{"compound": "YAuOS", "space_group": "Cmme", "system": "+2% biaxial strain in the (001) plane", "method": "OFR2", "atomic volume [Å³/atom]": 18}
{"compound": "germanium tetraiodide", "space_group": "#121", "system": "at p = 6 GPa", "method": "M11", "calculated E_gap [eV]": 5.4}
{"compound": "EuPtAl2", "space_group": "#63", "method": "DFT-PBEsol", "atomic volume [Å³/atom]": 20}
{"compound": "carbon dioxide", "space_group": "#136", "method": "HSE06+D3", "calculated lowest direct bandgap [eV]": 8.741, "Voigt–Reuss–Hill shear modulus [GPa]": 2.81, "polycrystalline Young's modulus (Hill) [GPa]": 7.28, "elastic constant C11 [GPa]": 6.11, "elastic constant C12 [GPa]": 5.35, "elastic constant C13 [GPa]": 5.43, "experiment": "CO2 (solid, Pa-3): Young's modulus 13.12 GPa (80 K)"}